First-principles data

crystal; space group; system; theory; remark; result; experiment
Cu2MnCl4; I-4; -; TASK; -; magnetic moment 0.7 μ_B/atom; -
PbMg5Se6; C2/m; -; DFT-PBEsol; -; bulk modulus K 62 GPa; -
Sr4Ca2SnGeSe8; C2/m; -; mBEEF; -; calculated band gap 2.1 eV; -
hexagonal Pd2Si; -; ε_[11-20] = +1.5%, uniaxial; DFT-r2SCAN; -; "DOS within ~0.2 eV of E_F 0.198 states/eV per atom; total energy per atom referenced to zero strain 0.807 meV per atom; σ_uniaxial (tensile > 0) 1.289 GPa"; -
CaMgMo2N6; P1; -; DFT (LDA); doubtful: it includes the strain energy of another functional's geometry; enthalpy of formation -0.8 eV per atom; -
Zr2RuPt3Si4; P-4m2; -; DFT-r2SCAN; -; mean atomic volume 16 Å³/atom; -
Li2SiO3; Cmc21; -; MACE-MPA-0 (machine-learned potential); -; enthalpy of formation -2.7 eV per atom; formation enthalpy -1649.5 kJ/mol (orthorhombic, 298.15 K)
La4Ag5Au; Amm2; -; DFT-PBEsol; -; bulk modulus K 57 GPa; -
BaMn3O4; Cmmm; same cell size and shape as BaCu3O4; PBEsol+DMFT; -; "largest persistent d-electron local moment in the paramagnet 4.716 Bohr magnetons; instantaneous d-shell moment (maximum over sites) 4.746 Bohr magnetons"; -
antipolar orthorhombic ZrO2; -; -; G0W0+BSE; -; BSE refractive index at 589 nm 2.328; ZrO2 (phase not stated): refractive index 2.19 (average index)
Ba2SrCu3As3; R32; ε = +1% along [11-20], all other strain components zero; DFT-HSE06; doubtful; calculated band gap 0.4 eV; -
Si6H16O4P2; P-1; -; HSE06+D3(BJ); -; "calculated lowest direct bandgap 4.706 eV; directional harmonic mean hole mass ⟨1/m_h*⟩⁻¹ 1.757 m₀"; -
NbSnS4; C2/m; -; r2SCAN+rVV10; -; DOS within ~0.2 eV of E_F 0.422 states/eV per atom; -
FePb2C6P6; P-3; -; DFT (LDA); -; electron effective mass 0.42 m₀; -
Ni2W2Si3Ge; P4mm; -; optPBE-vdW; -; enthalpy of formation 0.1 eV per atom; -
C12H8AuN5O3; C2; under biaxial strain of -1.5% in the (001) plane; PET-OMat-S+D3(BJ) (machine-learned potential); -; mean atomic volume 11 Å³/atom; -